Simulation summary

compound; symmetry; functional; formation energy per atom [eV atom⁻¹]
ordered Zr0.75Ti0.25Te2; P2/m, No. 10; optB88-vdW; -0.90